Simulation summary

## Si, C interstitial complexed with a substitutional Pt dopant, net spin 0 μB at charge 0 and 1 μB at charge -1, in a metastable form at charge 0
HSE06 results
remark: the same atoms are lower as another defect; a lower electronic state was found; such values missed their lab check
reorganization energy in charge state 0, from the optimized geometry of charge state -1: 0.34 eV
S (q = 0, from the q = -1 geometry): 16
effective vibrational quantum ħΩ at charge 0 along the generalized coordinate Q between charge states 0 and -1: 21 meV
reorganization energy in charge state -1, from the optimized geometry of charge state 0: 0.35 eV
S (q = -1, from the q = 0 geometry): 16
effective vibrational quantum ħΩ at charge -1 along the generalized coordinate Q between charge states 0 and -1: 21 meV

## unmodified GaN (10-10) surface, ordered monolayer of the amine C12H27N (R-NH2 → RNH2*, R = dodecyl), 3.04 molecules per nm², 1 per cell
rev-vdW-DF2 results
remark: this kind of calculation missed its lab check; such tilts were far too large; protons moved, so the layer isn't quite the equation's product
tilt angle of the tails relative to the surface normal: 59 deg